Formula	Case	Functional	Remark	Result
La-doped wurtzite AlN (8.33% of cations replaced), dopants in full columns along [0001]	Al44La4N48 periodic cell, no epitaxial constraint, relaxed lattice, free of domain walls	LDA	not checked against measurements	piezoelectric stress coefficient e33 1.18 C m⁻²; piezoelectric stress coefficient e31 -0.57 C m⁻²; piezoelectric stress coefficient e15 -0.55 C m⁻²; effective thin-film piezoelectric coefficient e31,f -0.89 C m⁻²
wz-GaN with a cation-site Gd concentration of 8.33%	(0001) film, 0% epitaxial strain, one Ga44Gd4N48 SQS supercell, single-domain state	PBEsol	not checked against measurements	piezoelectric stress coefficient e33 1.02 C m⁻²; piezoelectric stress coefficient e31 -0.48 C m⁻²; piezoelectric stress coefficient e15 -0.30 C m⁻²; effective thin-film piezoelectric coefficient e31,f -0.82 C m⁻²
wz-ZnO with a cation-site Mg concentration of 33.3%	single-domain, fully relaxed Zn32Mg16O48 supercell, one special quasi-random structure	LDA	not checked against measurements	piezoelectric stress coefficient e33 1.45 C m⁻²; piezoelectric stress coefficient e31 -0.67 C m⁻²; piezoelectric stress coefficient e15 -0.50 C m⁻²; effective thin-film piezoelectric coefficient e31,f -1.48 C m⁻²
wz-AlN with a cation-site Sc concentration of 41.7%	(0001) film, -3% epitaxial strain, one Al28Sc20N48 SQS supercell, single-domain state	r2SCAN+rVV10	not checked against measurements	piezoelectric stress coefficient e33 1.64 C m⁻²; piezoelectric stress coefficient e31 -0.77 C m⁻²; piezoelectric stress coefficient e15 -0.44 C m⁻²; effective thin-film piezoelectric coefficient e31,f -1.67 C m⁻²
polar orthorhombic (Pca21) Hf0.5Zr0.5O2 with Mn on 3.12% of the cation sites and compensating vacancies on 1.56% of the O sites	stress-free, one quasi-random Zr16Hf15MnO63 cell, single domain, axis 1 the long one and 3 along the polarization as counted from fluorite	HSE06	not checked against measurements	piezoelectric stress coefficient e33 -1.16 C m⁻²; piezoelectric stress coefficient e31 -1.72 C m⁻²; piezoelectric stress coefficient e32 -1.52 C m⁻²; piezoelectric stress coefficient e15 -0.28 C m⁻²; piezoelectric stress coefficient e24 0.57 C m⁻²
Al0.75Sc0.25N (wurtzite), Mg content 2.08% and Zr content 2.08% of cation sites	single-domain, fully relaxed Al34Sc12ZrMgN48 supercell, one special quasi-random structure	HSE06	not checked against measurements	piezoelectric stress coefficient e33 2.28 C m⁻²; piezoelectric stress coefficient e31 -0.70 C m⁻²; piezoelectric stress coefficient e15 -0.27 C m⁻²; effective thin-film piezoelectric coefficient e31,f -1.93 C m⁻²
Zr-doped wurtzite Al0.75Sc0.25N with Zr on 6.25% of cation sites and charge-compensating vacancies on 2.08% of cation sites	(0001) film, -1% epitaxial strain, one Al32Sc12Zr3N48 SQS supercell, single-domain state	r²SCAN	not checked against measurements	piezoelectric stress coefficient e33 2.45 C m⁻²; piezoelectric stress coefficient e31 -0.68 C m⁻²; piezoelectric stress coefficient e15 -0.27 C m⁻²; effective thin-film piezoelectric coefficient e31,f -2.01 C m⁻²
polar orthorhombic (Pca21) HfO2 with Ca on 3.12% of the cation sites and compensating vacancies on 1.56% of the O sites	(111) film at -2% biaxial strain, one quasi-random Hf31CaO63 cell, single domain, axis 1 the long one and 3 along the polarization as counted from fluorite	r²SCAN	not checked against measurements	piezoelectric stress coefficient e33 -1.47 C m⁻²; piezoelectric stress coefficient e31 -1.20 C m⁻²; piezoelectric stress coefficient e32 -1.50 C m⁻²; piezoelectric stress coefficient e15 -0.15 C m⁻²; piezoelectric stress coefficient e24 0.63 C m⁻²
Si-doped wurtzite AlN with Si on 6.25% of cation sites and charge-compensating vacancies on 2.08% of cation sites	single-domain, fully relaxed Al44Si3N48 supercell, one special quasi-random structure	PBEsol	not checked against measurements	piezoelectric stress coefficient e33 1.60 C m⁻²; piezoelectric stress coefficient e31 -0.62 C m⁻²; piezoelectric stress coefficient e15 -0.35 C m⁻²; effective thin-film piezoelectric coefficient e31,f -1.10 C m⁻²
HfO2 (polar orthorhombic Pca2₁) doped with Ba on 6.25% of the cation sublattice and charge-balanced by vacancies on 3.12% of O sites	single-domain (001) epitaxial film at 0% in-plane biaxial strain, single Hf30Ba2O62 SQS, 1 ∥ long axis, 3 ∥ polarization defined relative to the fluorite phase	r2SCAN+rVV10	not checked against measurements	piezoelectric stress coefficient e33 -1.48 C m⁻²; piezoelectric stress coefficient e31 -1.58 C m⁻²; piezoelectric stress coefficient e32 -1.79 C m⁻²; piezoelectric stress coefficient e15 -0.32 C m⁻²; piezoelectric stress coefficient e24 0.44 C m⁻²
GaN (wurtzite), Zn content 8.33% and Zr content 8.33% of cation sites	single-domain, fully relaxed Ga40Zn4Zr4N48 supercell, one special quasi-random structure	PBEsol	not checked against measurements	piezoelectric stress coefficient e33 1.19 C m⁻²; piezoelectric stress coefficient e31 -0.51 C m⁻²; piezoelectric stress coefficient e15 -0.29 C m⁻²; effective thin-film piezoelectric coefficient e31,f -0.89 C m⁻²
AlN (wurtzite), Mg content 8.33% and Si content 8.33% of cation sites	(0001) film, -3% epitaxial strain, one Al40Mg4Si4N48 SQS supercell, single-domain state	LDA	not checked against measurements	piezoelectric stress coefficient e33 1.11 C m⁻²; piezoelectric stress coefficient e31 -0.82 C m⁻²; piezoelectric stress coefficient e15 -0.59 C m⁻²; effective thin-film piezoelectric coefficient e31,f -1.12 C m⁻²
ZrO2 (polar orthorhombic Pca2₁) doped with Sr on 3.12% of the cation sublattice and charge-balanced by vacancies on 1.56% of O sites	single-domain (001) epitaxial film at -3% in-plane biaxial strain, single Zr31SrO63 SQS, 1 ∥ long axis, 3 ∥ polarization defined relative to the fluorite phase	r2SCAN+rVV10	not checked against measurements; functionals disagree widely	piezoelectric stress coefficient e33 -0.75 C m⁻²
O-deficient orthorhombic Pca2_1 Hf0.5Zr0.5O2 with uncompensated vacancies on 1.56% of the O sites	single-domain (111) epitaxial film at 0% in-plane biaxial strain, single Hf16Zr16O63 SQS, 1 ∥ long axis, 3 ∥ polarization defined relative to the fluorite phase	PBEsol	not checked against measurements	piezoelectric stress coefficient e33 -1.60 C m⁻²; piezoelectric stress coefficient e31 -1.45 C m⁻²; piezoelectric stress coefficient e32 -1.55 C m⁻²; piezoelectric stress coefficient e15 -0.22 C m⁻²; piezoelectric stress coefficient e24 0.73 C m⁻²
wurtzite ZnO with Mg on 33.3% of the cation sites	(0001) film at +2% biaxial strain, one quasi-random Zn32Mg16O48 cell, single domain	r²SCAN	not checked against measurements	piezoelectric stress coefficient e33 1.80 C m⁻²; piezoelectric stress coefficient e31 -0.53 C m⁻²; piezoelectric stress coefficient e15 -0.37 C m⁻²; effective thin-film piezoelectric coefficient e31,f -1.76 C m⁻²
HfO2 (polar orthorhombic Pca2₁) doped with Y on 6.25% of the cation sublattice and charge-balanced by vacancies on 1.56% of O sites	single-domain (111) epitaxial film at +1% in-plane biaxial strain, single Hf30Y2O63 SQS, 1 ∥ long axis, 3 ∥ polarization defined relative to the fluorite phase	PBEsol	not checked against measurements	piezoelectric stress coefficient e33 -1.16 C m⁻²; piezoelectric stress coefficient e31 -1.62 C m⁻²; piezoelectric stress coefficient e32 -1.38 C m⁻²; piezoelectric stress coefficient e15 -0.25 C m⁻²; piezoelectric stress coefficient e24 0.65 C m⁻²